Compound & Symmetry & Method & Calculated direct band gap [eV] & Calculated band gap in the presence of spin-orbit coupling [eV] \\
\hline
BaMg2Bi2 & I4/mmm & HSE06 & 0.85 & 0.12 \\